mBJ predicts that AlInSb2 (space group R3m, rhombohedral) (-1% biaxial strain in the (0001) plane) has a hole mass (harmonic mean over directions) of 0.159 m_e.
r2SCAN+D3(BJ) predicts that C6H8N2O2 (space group P2_1/c, monoclinic) has a hole mass (harmonic mean over directions) of 2.812 m_e.
r2SCAN gives Ge3SeTe2 (space group P3m1) a hole mass (harmonic mean over directions) of 0.215 m_e.
PBEsol predicts that Al5As4Sb (space group I-4, tetragonal) (+2.25% uniaxial strain along [001]) has a hole mass (harmonic mean over directions) of 0.220 m_e, an energy relative to the unstrained cell of 2.575 meV/atom and a uniaxial stress, positive in tension of 1.585 GPa.
PBEsol predicts that CaCuInS3 (space group Cmcm, orthorhombic) (remark: doubtful) has a hole mass (harmonic mean over directions) of 2.255 m_e.
r2SCAN gives Cd2CuScTe4 (space group Aem2, orthorhombic) a hole mass (harmonic mean over directions) of 0.590 m_e and an energy relative to the I-42m order of 5.147 meV/atom.
AM05 gives CaCdHP (space group R-3m, rhombohedral) a hole mass (harmonic mean over directions) of 0.285 m_e.
r2SCAN+rVV10 predicts that MoW3Te8 (space group Imm2) (+2% biaxial strain in the (010) plane) (remark: doubtful) has a hole mass (harmonic mean over directions) of 1.093 m_e.
r2SCAN+D3(BJ) gives 2H-S2Sn (space group P-3m1, trigonal) a hole mass (harmonic mean over directions) of 1.093 m_e.
PBEsol predicts that Al4SSe4Te (space group Pmm2, orthorhombic) has a hole mass (harmonic mean over directions) of 1.446 m_e.
r2SCAN predicts that Bi2O4Pb (space group C2/m, monoclinic) has a hole mass (harmonic mean over directions) of 0.660 m_e.
rev-vdW-DF2 gives Cl8I3Sb (space group P-1, triclinic) (remark: doubtful) a hole mass (harmonic mean over directions) of 2.820 m_e.